Calculations on the 11 O atoms (those within 4 Å of the defect) at an O vacancy (charge +2; the missing O was bonded to 2 In, 1 Ga and 1 Zn; nearest metals In at 2.3 Å, Zn at 2.4 Å, In at 2.5 Å, Ga at 2.8 Å and Zn at 3.3 Å) in non-crystalline InGaZnO4 with r²SCAN (remark: not checked against measurements; a learned potential made the glass; without the cell's charged background, about 0.2 eV higher per unit of positive charge) yield an initial-state contribution to the mean oxygen 1s binding-energy shift from the same atoms in the absence of the defect of 0.17 eV.